V3Nb (space group P4/nmm, tetragonal) / HSE06 hybrid DFT / calculated band gap 0.0 eV
CaRuCuSi2 (space group I-4m2), -0.5% biaxial strain in the (001) plane / DFT (PBEsol) / calculated band gap 0.0 eV
SnMg2SiN4 (space group I-42m, tetragonal), +1% axial strain along [001] at fixed cross-section / r2SCAN meta-GGA / calculated band gap 1.8 eV
PbBiF7 (space group P-1, triclinic) / HSE06 hybrid DFT / calculated band gap 2.7 eV
BaPd2AsSb (space group I4/mmm), +4.5% shear strain between [001] and [110] / r2SCAN meta-GGA / calculated band gap 0.0 eV
anatase-type zirconium oxide (space group I41/amd, tetragonal) / GW (G0W0 from PBE) / calculated band gap 5.6 eV [experiment: ZrO2 (phase not stated): band gap = 5.8 eV (gate oxide)]
C10H14O4Pt (space group P-1, triclinic) / r2SCAN+rVV10 / calculated band gap 2.6 eV
AgAuS4 (space group P2/c, monoclinic), +2% biaxial strain parallel to (001) / B1WC / calculated band gap 1.3 eV
WNbC2 (space group Pmm2, orthorhombic), +3% axial strain along [100] at fixed cross-section / DFT (PBEsol) / calculated band gap 0.0 eV
BiCu2SbS2F4 (space group Amm2, orthorhombic) / rSCAN / calculated band gap 2.0 eV
C8H10BrNO (space group P-1, triclinic) / DD-r2SCANH / calculated band gap 5.4 eV
NiCr2TiO6 (space group R3) / PBEsol+U / calculated band gap 2.7 eV